DFT results

According to RPBE, OH on Ir(111) precovered with 0.25 ML O in fcc sites, (2×2) cell (adsorbed as the whole molecule, 0.98 per square nanometre) has a length of the shortest adsorbate-to-surface O-Ir bond of 1.98 Å.